Simulation summary

According to r²SCAN, W2SiP (P4mm) has a resistivity times mean free path, ρλ (in the basal plane) of 13.61 10⁻¹⁶ Ω m² and a resistivity times mean free path, ρλ (along c) of 13.50 10⁻¹⁶ Ω m².

At the PBEsol level, Pt3Zn (P4/mmm) shows a resistivity times mean free path, ρλ (in the basal plane) of 5.823 10⁻¹⁶ Ω m² and a resistivity times mean free path, ρλ (along c) of 13.06 10⁻¹⁶ Ω m².

According to r²SCAN, WN (P63mc) has a resistivity times mean free path, ρλ (in the basal plane) of 9.555 10⁻¹⁶ Ω m², a resistivity times mean free path, ρλ (along c) of 5.776 10⁻¹⁶ Ω m² and an energy relative to the Cm structure of 320.4 meV/atom.

At the r²SCAN level, AlGeS2 (R-3m) shows a resistivity times mean free path, ρλ (in the basal plane) of 22.48 10⁻¹⁶ Ω m² and a resistivity times mean free path, ρλ (along c) of 30.60 10⁻¹⁶ Ω m².

According to r²SCAN, Pt3Ti (I4/mmm) has a resistivity times mean free path, ρλ (in the basal plane) of 16.73 10⁻¹⁶ Ω m² and a resistivity times mean free path, ρλ (along c) of 11.83 10⁻¹⁶ Ω m².

At the PBEsol level, LaAu2In2 (I4/mmm) shows a resistivity times mean free path, ρλ (in the basal plane) of 11.37 10⁻¹⁶ Ω m², a resistivity times mean free path, ρλ (along c) of 21.07 10⁻¹⁶ Ω m², a Poisson's ratio (Hill average) of 0.383, a longitudinal speed of sound in a polycrystal of 3.354 km/s, a transverse speed of sound in a polycrystal of 1.459 km/s and an elastic Debye temperature of 171.6 K.

According to r²SCAN, TaGe2 (I4/mmm) (on the lattice of MoGe2) has a resistivity times mean free path, ρλ (in the basal plane) of 11.90 10⁻¹⁶ Ω m² and a resistivity times mean free path, ρλ (along c) of 17.06 10⁻¹⁶ Ω m².

According to PBEsol, Mo2WTa2 (I4mm) has a resistivity times mean free path, ρλ (in the basal plane) of 7.230 10⁻¹⁶ Ω m², a resistivity times mean free path, ρλ (along c) of 9.528 10⁻¹⁶ Ω m², a Poisson's ratio (Hill average) of 0.317, a longitudinal speed of sound in a polycrystal of 5.182 km/s, a transverse speed of sound in a polycrystal of 2.682 km/s and an elastic Debye temperature of 353.4 K.